Calculated properties

When Ca4Ag3F12 (space group Im-3) is calculated with r²SCAN, the states at the Fermi level is 0.79 per eV per atom.
When In₃Pd₆Zn (space group P2₁/m, monoclinic) is calculated with r²SCAN, the states at the Fermi level is 0.33 per eV per atom.
We ran r²SCAN on Al₄BaGa₃ (space group P4/mmm, tetragonal) and found that its states at the Fermi level is 0.18 per eV per atom.
When L12 Pd₃V is calculated with r²SCAN, the states at the Fermi level is 0.94 per eV per atom.
When Cr₂Eu₂O₇ (space group C2/m, monoclinic) is calculated with r²SCAN+U, the states at the Fermi level is 0.84 per eV per atom.
We ran r²SCAN on As₄Pt₄Sr₃ (space group Immm, orthorhombic) and found that its states at the Fermi level is 0.29 per eV per atom.
We ran r²SCAN on CuPtY₂ (space group Pmc2₁, orthorhombic) and found that its states at the Fermi level is 0.59 per eV per atom.
We ran r²SCAN on As₄Cr₅ (space group I4/m, tetragonal) and found that its states at the Fermi level is 0.40 per eV per atom.
We ran r²SCAN on GaNbNi (space group P6₃/mmc, hexagonal) and found that its states at the Fermi level is 0.81 per eV per atom.
When Ge₂Sc (space group I4₁/amd, tetragonal) is calculated with r²SCAN, the states at the Fermi level is 0.40 per eV per atom.
When AlMn₂Ru (space group F4̄3m, cubic) is calculated with r²SCAN, the states at the Fermi level is 0.34 per eV per atom.
We ran r²SCAN on CaRh2In2 (space group P4/mbm) and found that its states at the Fermi level is 0.31 per eV per atom.